amorphous In-Ga-Zn oxide (In:Ga:Zn = 2:3:1), O atom (bonded to 1 In, 1 Ga and 1 Zn; 2.90 Å from the defect) at an O vacancy holding one H (charge -1; as H on metal; the missing O was bonded to 1 In and 2 Ga; nearest metals Ga at 1.8 Å, Ga at 1.8 Å, In at 2.1 Å, Ga at 3.6 Å and Ga at 3.6 Å) by r2SCAN meta-GGA (remark: not checked against measurements; a learned potential made the glass; it may ionize in a larger cell; metals trap two of the electrons, and in HSE06 such forms are almost never as stable as charge +1; without the cell's charged background, about 0.2 eV higher per unit of positive charge; with the core hole its sign may differ) => initial-state O 1s binding-energy shift (relative to its element's mean in the defect-free film) -0.24 eV, initial-state O 1s binding-energy shift (relative to the same atom without the defect) 0.00 eV